DFT results

At the r2SCAN+rVV10 level, atomic Cl adsorbed on fluorinated monoclinic ZrO2(-111), with 18.0 F per nm² (coverage 0.75 per nm²) (remark: the surface is metastable, as it has a lower form) shows a shortest interfacial Cl-Zr bond, adsorbate Cl to substrate Zr of 2.90 Å.